DFT results

compound  space group  case  expt.  functional  remark  result
Y3Sb2Te  No. 164  -  -  GGA-PBEsol  -  elastic stiffness c33 94.91 GPa; elastic stiffness c44 56.97 GPa; Poisson's ratio (Hill) 0.256; longitudinal wave speed cL in a polycrystal 4.328 km s⁻¹; transverse wave speed cT in a polycrystalline solid 2.479 km s⁻¹; Debye temperature derived from elastic moduli 268.3 K
Ni3Ge  No. 194  -  -  WC  -  average DOS within approximately ±0.2 eV of the Fermi level 0.668 states/eV per atom
ZnSiPAs  No. 9  -  -  GGA-PBEsol  doubtful  static dielectric constant 13
Mg3CdO2S2  No. 5  -  -  GGA-PBEsol  doubtful  directional harmonic mean hole mass ⟨1/mh*⟩⁻¹ 3.351 m₀
HgBr (mercury(I) bromide)  No. 139  on the lattice of HgCl  -  PBEsol+D3  -  calculated Eg 1.7 eV
cubic boron monoarsenide  No. 216  -  band gap 1.82 eV (zincblende)  GW (G₀W₀@PBEsol)  -  calculated Eg 1.8 eV
ScInAl2N4  No. 166  -  -  LDA  -  ΔEf -1.3 eV atom⁻¹
Lu3BiO4Br4  No. 107  -  -  r2SCAN+D3(BJ)  -  V/N 20 Å³/atom